Calculated properties

Calculations on Ca2TlIn3 (space group P3m1) with r2SCAN meta-GGA yield an energy of formation of -0.54 eV/atom.

With r2SCAN+rVV10, we obtain for cubic Cl6 Cs2 Hf1 (space group Fm$\bar{3}$m) a volume of 30.3 Å³/atom.

With r2SCAN meta-GGA, we obtain for Pt3GeSi5 (space group Imm2) a calculated band gap of 0.00 eV.

With derived from G0W0@r2SCAN, we obtain for trigonal Br4 Ca1 Ge1 La2 (space group P$\bar{3}$m1) (gap: G0W0, wavelength: 1064, thickness: 500) a calculated band gap by G0W0 of 0.78 eV.

Calculations on monoclinic ordered Ba$_{0.5}$Sr$_{0.5}$GeO$_{3}$ (space group C2/c) with r2SCAN meta-GGA yield a density of 4.89 g/cm³, an energy above competing phases of 46 meV/atom and a cohesive energy of 5.34 eV/atom.

Calculations on Ta3ReTc2 (space group P-3m1) with r2SCAN meta-GGA yield a phonon-limited resistivity at 300 K of 3.9 μΩ cm.

With r2SCAN meta-GGA, we obtain for orthorhombic Nb1 Rh1 Si1 (space group Pnma) a mean absorption of a small sphere in water from 700 to 1350 nm of 3.1 μm² per μm³ and a mean absorption of a small sphere in water from 400 to 700 nm of 11.5 μm² per μm³.

Calculations on triclinic O6 Tc1 V1 (space group P1) with r2SCAN, of the electrons alone, at long wavelengths yield a refractive index of 2.686 and a birefringence of 1.124.

Calculations on tetragonal Sb2 Sr1 Zn1 (space group P4/nmm) with r2SCAN meta-GGA yield a share of sunlight that a flat surface absorbs of 52 %, a plasmonic quality −ε1/ε2 at 555 nm of 0.00, a reflectance at 555 nm of 30 %, a transmittance of daylight through a film 10 nm thick of 52 %, a contrast of the reflectance between polarisations at 555 nm of 11 points and a ratio of the second-greatest to the greatest of the three principal plasma energies of 1.

Calculations on monoclinic Ni1 P8 (space group C2/m) with r2SCAN+rVV10 yield a volume of 17.7 Å³/atom.

Calculations on trigonal Al12 N13 Ti20 (space group P3m1) with r2SCAN meta-GGA yield a ratio of the middle to the lowest plasma frequency of 12.1.

With r2SCAN+rVV10, we obtain for ZrO(OH)2·6H2O (space group P2/m) (remark: without LO-TO splitting) a top optical phonon of 3797 cm-1.

Calculations on wurtzite MgSe (space group P63mc) with r2SCAN+rVV10 yield a net moment of 0.00 μB/atom.

Calculations on trigonal ordered SrMg$_{1.5}$Cd$_{0.5}$As$_{2}$ (space group P3m1) with r2SCAN+rVV10 yield a net moment of 0.00 μB/atom.

With r2SCAN meta-GGA, we obtain for monoclinic Co3 O6 Y1 (space group C2/m) a volume of 10.7 Å³/atom.

Calculations on rhombohedral Li2 O9 Si4 (space group R$\bar{3}$) with r2SCAN+rVV10 yield a net moment of 0.00 μB/atom.